Computed values

| formula | functional | remark | result |
|---|---|---|---|
| junction between potassium tantalate and lanthanum scandate, strained to SrHfO3 (001) | a dielectric-dependent hybrid + SOC | - | VBO (KTaO3 relative to LaScO3) 0.127 eV; calculated band gap of KTaO3 3.568 eV; calculated band gap of LaScO3 6.132 eV |
| CuZn(110) deposited on Sr-terminated orthorhombic perovskite-structured strontium zirconate (101) | r2SCAN+rVV10 | this method failed a lab check: a work of adhesion's change between two substrates | ideal work of separation (W_sep) 1.17 J m-2; effective work of adhesion min(W_sep, 2γ_metal) 1.17 J m-2; angle of contact 106 ° |
| Ba2ZnBi2(110) [Ibam]/magnesium heptaboride (011) [Imma] junction | r2SCAN+rVV10 with HSE06 band edges | - | VBO (Ba2ZnBi2 relative to MgB7) 1.03 eV; CBO (Ba2ZnBi2 relative to MgB7) -1.09 eV |
| Li2CeP2(0001) [P-3m1]/silica(001) [P41212] interface | r2SCAN+rVV10 | - | d_min (film–substrate) 1.81 Å; interface dipole (ID) -3.46 eV |
| niobium(110) deposited on Pb-terminated tetragonal perovskite-structured lead titanate (100) | r2SCAN+rVV10 | this method failed its lab check | ideal work of separation (W_sep) 1.42 J m-2; effective work of adhesion min(W_sep, 2γ_metal) 1.42 J m-2; angle of contact 115 ° |
| Immm Rb2PtS2(001) on I4/mmm Ba4Sb2O(001) | r2SCAN+rVV10 | - | separation work 0.53 J m-2; d_min (film–substrate) 3.21 Å; interface dipole (ID) -2.57 eV |
| iron(110) [Im-3m]/xenon tetrafluoride (10-2) [P21/c] | r2SCAN+rVV10 with HSE06 band edges | this method failed a lab check: a barrier's change between two metals on one substrate | Φ_Bn 3.07 eV; Φ_Bp 1.57 eV |
| Pnma LaLuO3(111) on Fm-3m Cu(110) | r2SCAN+rVV10 | an idealized interface; this method failed its lab check | relaxed-ion interfacial 1/C 1.1 m²/F; static EOT adder with relaxed ions 0.4 Å |